Simulation summary

sapphire (aluminium oxide), interstitial Ir atom (Irᵢ), charge -2, spin 1/2, about C1 symmetry, nucleus: Al with 4 O at 1.76 to 1.90 Å and 1 Ir at 2.25 Å, 2.25 Å from the atom with the most spin by PBEsol on HSE06 geometries (remark: a lower, rearranged state exists) => ²⁷Al quadrupolar coupling constant 7.75 MHz, spin density integrated over the atom's Voronoi cell 0.003 electrons
aluminum nitride (AlN), Ga-on-Al substitution neighboring a S-on-N substitution (Ga_Al–S_N), charge 0, spin 1/2, about Cs symmetry, nucleus: Al with 4 N at 1.89 to 1.92 Å, 2.64 Å from the atom with the most spin, mean of 2 alike by DD-PBE0 on HSE06 geometries (remark: the sign means little, as η is near 1) => ²⁷Al quadrupolar coupling constant -1.99 MHz
cubic carbon (C) (#227), Al at a substitutional site neighboring a native C interstitial (Al_C–Cᵢ), charge 0, spin 1/2, about C1 symmetry, nucleus: Al with 5 C at 1.79 to 2.24 Å, part of the defect, 4.11 Å from the atom with the most spin by hybrid DFT (HSE06) => ²⁷Al quadrupolar coupling constant 26.2 MHz, asymmetry parameter of the electric-field-gradient (EFG) tensor 0.07, spin density integrated over the atom's Voronoi cell 0.004 electrons, p-orbital spin population in the atom's PAW sphere 0.002 electrons, d-orbital spin population in the atom's PAW sphere 0.001 electrons
beta-Ga2O3 (C2/m), Al on Ga's site next to Li on Ga's site, charge +1, spin 3/2, on the Ga site with 4 O at a mean 1.84 Å and the Ga site with 6 O at a mean 2.00 Å, about C1 symmetry, nucleus: Al with 6 O at 1.87 to 2.02 Å, part of the defect, 1.94 Å from the atom with the most spin by DD-PBE0 on HSE06 geometries (remark: the ground state is unsure; the sign means little, as η is near 1) => ²⁷Al quadrupolar coupling constant 3.25 MHz
C-type yttrium(III) oxide, Al-on-Y substitution neighboring a native O interstitial (Al_Y–Oᵢ), charge +1, spin 1/2, on the Y site with 6 O at a mean 2.28 Å, about C1 symmetry, nucleus: Al with 5 O at 1.82 to 2.09 Å, part of the defect, 3.03 Å from the atom with the most spin by hybrid DFT (HSE06) (remark: this charge is never the stable one) => ²⁷Al quadrupolar coupling constant -6.80 MHz, asymmetry parameter of the electric-field-gradient (EFG) tensor 0.62, spin density integrated over the atom's Voronoi cell -0.004 electrons, local s-channel spin population (PAW-sphere projection) -0.001 electrons, p-orbital spin population in the atom's PAW sphere -0.001 electrons, d-orbital spin population in the atom's PAW sphere -0.001 electrons
monoclinic HfO2 (P21/c), Al on Hf's site next to In on Hf's site, charge -1, spin 1/2, about C1 symmetry, nucleus: Al with 6 O at 1.84 to 2.18 Å, part of the defect, 1.87 Å from the atom with the most spin by DD-PBE0 on HSE06 geometries (remark: this charge is never the stable one) => ²⁷Al quadrupolar coupling constant -4.37 MHz, spin density integrated over the atom's Voronoi cell -0.005 electrons
baddeleyite (zirconium oxide), Al-on-Zr substitution neighboring a Si-on-Zr substitution (Al_Zr–Si_Zr), charge 0, spin 1/2, about C1 symmetry, nucleus: Al with 6 O at 1.87 to 2.02 Å, part of the defect, 4.98 Å from the atom with the most spin by hybrid DFT (HSE06) (remark: a lower, rearranged state exists) => ²⁷Al quadrupolar coupling constant 5.86 MHz, asymmetry parameter of the electric-field-gradient (EFG) tensor 0.41, spin density integrated over the atom's Voronoi cell 0.000 electrons
HZO (HfZrO₄) (#7), Al-on-Hf substitution neighboring a F-on-O substitution (Al_Hf–F_O), polar orthorhombic phase, Hf and Zr in alternate (001) planes, charge +1, spin 1/2, on the O site with 2 Hf and 1 Zr at a mean 2.11 Å, about C1 symmetry, nucleus: Al with 5 O at 1.84 to 1.96 Å, part of the defect, 1.96 Å from the atom with the most spin by DD-PBE0 on HSE06 geometries (remark: a lower, rearranged state exists; the sign means little, as η is near 1) => ²⁷Al quadrupolar coupling constant 3.95 MHz
zircon-type hafnium orthosilicate, Al-on-Si substitution neighboring antisite Si on the Hf sublattice (Al_Si–Si_Hf), charge -2, spin 1/2, about C1 symmetry, nucleus: Al with 4 O at 1.72 to 1.75 Å, part of the defect, 3.34 Å from the atom with the most spin by PBEsol on HSE06 geometries => ²⁷Al quadrupolar coupling constant -9.05 MHz, spin density integrated over the atom's Voronoi cell 0.002 electrons